trigonal PtSSnTe$_3$ in P3m1, -1% uniaxial strain along [11-20] / r2SCAN+D3(BJ) / calculated E$_{gap}$: 0.0 eV